Crystal	System	Theory	Remark	Result
amorphous InGaO_x (In/Ga = 1/5)	Ga atom (bonded to 4 O; to 5 O without the defect; 2.16 Å from the defect) at an O vacancy (charge +2; the missing O was bonded to 3 Ga; nearest metals Ga at 1.9 Å, Ga at 2.2 Å, Ga at 2.8 Å, Ga at 3.0 Å and Ga at 3.3 Å)	LAK on r2SCAN geometries	such values missed their lab check; a learned potential made the glass; includes a lasting rearrangement of the glass	C_Q (e²qQ/h) of ⁷¹Ga -15.3 MHz
amorphous In-Ga oxide (In:Ga = 1:2)	Ga atom (bonded to 5 O; 3.35 Å from the defect) at an O vacancy (charge +2; the missing O was bonded to 2 In and 1 Ga; nearest metals In at 2.2 Å, In at 2.3 Å, Ga at 2.8 Å, Ga at 3.3 Å and Ga at 3.5 Å)	HSE06 on r2SCAN geometries	such values missed their lab check; a learned potential made the glass; includes a lasting rearrangement of the glass	C_Q (e²qQ/h) of ⁷¹Ga 24.2 MHz
amorphous indium gallium zinc oxide with an atomic ratio of In:Ga:Zn = 1:2:1	Ga atom (with a share of the trapped electrons; neighbours O at 1.89, 1.95 and 1.96 Å; nearest metal Ga at 2.49 Å; 2.61 Å from the defect) at interstitial H (charge -1; as a hydroxyl; nearest metals Zn at 2.3 Å, Ga at 2.6 Å, In at 2.7 Å, In at 2.7 Å and In at 2.8 Å)	HSE06 on r2SCAN geometries	such values missed their lab check; a learned potential made the glass; metals trap two of the electrons, and in HSE06 such forms are almost never as stable as charge +1; includes a lasting rearrangement of the glass	C_Q (e²qQ/h) of ⁷¹Ga -27.3 MHz; EFG asymmetry parameter η 0.68
amorphous Ga2O3	Ga atom (bonded to 4 O; 2.81 Å from the defect) at interstitial H (charge +1; as a hydroxyl; nearest metals Ga at 2.4 Å, Ga at 2.4 Å, Ga at 2.8 Å, Ga at 3.0 Å and Ga at 3.3 Å)	LAK on r2SCAN geometries	such values missed their lab check; a learned potential made the glass; the sign means little, as η is near 1	C_Q (e²qQ/h) of ⁷¹Ga -7.3 MHz
amorphous GaZnO_x (Ga/Zn = 5/1)	Ga atom (bonded to 4 O; 3.74 Å from the defect) at an O vacancy holding one H (charge +1; as H on metal; the missing O was bonded to 3 Ga; nearest metals Ga at 1.8 Å, Ga at 2.1 Å, Ga at 2.9 Å, Ga at 3.1 Å and Ga at 3.7 Å)	r2SCAN	such values missed their lab check; a learned potential made the glass; includes a lasting rearrangement of the glass	C_Q (e²qQ/h) of ⁷¹Ga 8.0 MHz; EFG asymmetry parameter η 0.84
amorphous GaZnO_x (Ga/Zn = 1/1)	Ga atom (bonded to 4 O; 3.55 Å from the defect) (the higher in coupling of 2 such) at interstitial H (charge +1; as a hydroxyl; nearest metals Zn at 2.4 Å, Ga at 2.4 Å, Zn at 2.4 Å, Ga at 2.6 Å and Zn at 3.0 Å)	r2SCAN	such values missed their lab check; a learned potential made the glass	C_Q (e²qQ/h) of ⁷¹Ga 24.4 MHz; EFG asymmetry parameter η 0.47
amorphous In-Ga-Zn oxide (In:Ga:Zn = 1:4:1)	Ga atom (bonded to 4 O; 3.09 Å from the defect) at interstitial H (charge -1; as H on metal; nearest metals Ga at 1.7 Å, Zn at 1.8 Å, Ga at 2.8 Å, Ga at 3.0 Å and Ga at 3.1 Å)	LAK on r2SCAN geometries	such values missed their lab check; a learned potential made the glass; usually not the lowest form at this charge	C_Q (e²qQ/h) of ⁷¹Ga 13.9 MHz
amorphous indium gallium zinc oxide with an atomic ratio of In:Ga:Zn = 2:3:1	Ga atom (with a share of the trapped electrons; neighbours O at 1.86, 1.87 and 1.97 Å; nearest metal Ga at 2.39 Å; 2.34 Å from the defect) at interstitial H (charge -1; as a hydroxyl; nearest metals Ga at 2.3 Å, Zn at 2.5 Å, In at 2.6 Å, Ga at 3.1 Å and In at 3.1 Å)	r2SCAN	such values missed their lab check; a learned potential made the glass; metals trap two of the electrons, and in HSE06 such forms are almost never as stable as charge +1; includes a lasting rearrangement of the glass	C_Q (e²qQ/h) of ⁷¹Ga -26.1 MHz; EFG asymmetry parameter η 0.85
amorphous indium gallium zinc oxide with an atomic ratio of In:Ga:Zn = 2:1:3	Ga atom (bonded to 5 O at 1.87 to 2.09 Å), quenched, defect-free, sample ID 6	r2SCAN	such values missed their lab check; a learned potential made the glass; the sign means little, as η is near 1	C_Q (e²qQ/h) of ⁷¹Ga -7.9 MHz; EFG asymmetry parameter η 0.93
amorphous GaZnO_x (Ga/Zn = 1/5)	Ga atom (neighbours O at 1.83, 1.85 and 1.90 Å; H at 1.65 Å; nearest metal Ga at 3.09 Å; 1.65 Å from the defect) at an O vacancy holding one H (charge +1; as H on metal; the missing O was bonded to 1 Ga and 2 Zn; nearest metals Ga at 1.8 Å, Zn at 1.9 Å, Zn at 2.4 Å, Zn at 3.3 Å and Zn at 3.6 Å)	HSE06 on r2SCAN geometries	such values missed their lab check; a learned potential made the glass	C_Q (e²qQ/h) of ⁷¹Ga -8.3 MHz; EFG asymmetry parameter η 0.84
amorphous In-Ga oxide (In:Ga = 1:1)	Ga atom (neighbours O at 1.84, 1.92, 1.95 and 2.09 Å; H at 1.63 Å; nearest metal Ga at 3.02 Å; 1.63 Å from the defect) at an O vacancy holding two H (charge 0; as two H on metals; the missing O was bonded to 2 In and 1 Ga; nearest metals Ga at 1.7 Å, In at 2.2 Å, In at 2.2 Å, In at 3.6 Å and Ga at 3.7 Å)	LAK on r2SCAN geometries	such values missed their lab check; a learned potential made the glass	C_Q (e²qQ/h) of ⁷¹Ga -18.8 MHz; EFG asymmetry parameter η 0.67
amorphous GaZnO_x (Ga/Zn = 2/1)	Ga atom (neighbours O at 1.85, 1.86 and 1.91 Å; H at 1.54 Å; nearest metal Zn at 3.04 Å; 1.54 Å from the defect) at interstitial H (charge -1; as H on metal; nearest metals Ga at 1.5 Å, Zn at 2.2 Å, Ga at 2.7 Å, Ga at 3.2 Å and Zn at 3.7 Å)	r2SCAN	such values missed their lab check; a learned potential made the glass; usually not the lowest form at this charge; the sign means little, as η is near 1	C_Q (e²qQ/h) of ⁷¹Ga 26.7 MHz; EFG asymmetry parameter η 0.97
amorphous indium gallium zinc oxide with an atomic ratio of In:Ga:Zn = 3:2:1	Ga atom (bonded to 4 O; 3.49 Å from the defect) at interstitial H (charge -1; as H on metal; nearest metals Zn at 1.8 Å, In at 1.8 Å, In at 2.7 Å, Zn at 3.3 Å and Zn at 3.3 Å)	r2SCAN	such values missed their lab check; a learned potential made the glass; usually not the lowest form at this charge	C_Q (e²qQ/h) of ⁷¹Ga 15.4 MHz; EFG asymmetry parameter η 0.63
amorphous In-Ga-Zn oxide (In:Ga:Zn = 1:3:2)	Ga atom (bonded to 4 O; 2.64 Å from the defect) at interstitial H (charge -1; as a hydroxyl; nearest metals Zn at 2.4 Å, Zn at 2.4 Å, Zn at 2.4 Å, Ga at 2.6 Å and In at 2.7 Å)	r2SCAN	such values missed their lab check; a learned potential made the glass; metals trap two of the electrons, and in HSE06 such forms are almost never as stable as charge +1; includes a lasting rearrangement of the glass	C_Q (e²qQ/h) of ⁷¹Ga 12.0 MHz; EFG asymmetry parameter η 0.61
amorphous In-Ga oxide (In:Ga = 3:1)	Ga atom (bonded to 4 O; 4.00 Å from the defect) at an O vacancy (charge +2; the missing O was bonded to 2 In and 1 Ga; nearest metals In at 2.3 Å, Ga at 2.3 Å, In at 2.4 Å, Ga at 3.2 Å and In at 3.4 Å)	r2SCAN	such values missed their lab check; a learned potential made the glass; includes a lasting rearrangement of the glass	C_Q (e²qQ/h) of ⁷¹Ga 20.6 MHz; EFG asymmetry parameter η 0.68
amorphous indium gallium zinc oxide with an atomic ratio of In:Ga:Zn = 5:1:3	Ga atom (neighbours O at 1.80, 1.85, 1.87 and 1.89 Å; nearest metal Ga at 3.25 Å; 2.45 Å from the defect) at interstitial H (charge +1; as a hydroxyl; nearest metals In at 2.5 Å, Ga at 2.5 Å, Zn at 2.9 Å, In at 2.9 Å and In at 3.1 Å)	HSE06 on r2SCAN geometries	such values missed their lab check; a learned potential made the glass; includes a lasting rearrangement of the glass	C_Q (e²qQ/h) of ⁷¹Ga -16.2 MHz; EFG asymmetry parameter η 0.64